Computed values

[TM] (010)-oriented CoPTe surface (space group Pca21), 5.8 Å thick film: ionization potential = 4.94 eV
[DD-r2SCANH] ordered In0.125Al0.875N (space group Pm), carbon at the nitrogen position (site 2 of 8), 1 out of 16 (remark: doubtful: the k-mesh, or the interpolation on it, may be too coarse): calculated widest gap near the Fermi level = 2.640 eV, calculated gap between filled and empty levels = 0.000 eV
[r2SCAN] Pb3Sn2SeTe4 (space group I4/mmm), (100) surface, 4.5 Å film: mean distance to the nearest neighbour = 2.962 Å, distance between the film's outermost nuclei = 4.020 Å, shortest distance between two atoms = 2.843 Å
[PBEsol] (001)-oriented PtS2 surface (space group Fd-3m), 10.0 Å thick film: ionization potential = 5.68 eV
[LDA] MoNb2AlC3 (space group Cm): density of states within about 0.4 eV of the Fermi level = 0.369 states/eV per atom
[optB88-vdW] Nb2AlC MAX phase (space group P63/mmc), germanium at the carbon position, 1 out of 8 (remark: doubtful: it includes the strain energy of another functional's geometry): substitution energy = 4.43 eV
[rev-vdW-DF2] WHfTeS3 (space group Cm): density of states within about 0.4 eV of the Fermi level = 0.499 states/eV per atom
[r2SCAN+D3(BJ)] AgGaP2Se6 (space group P-31c), 2D form, 2 monolayers: cleavage energy = 0.31 J/m2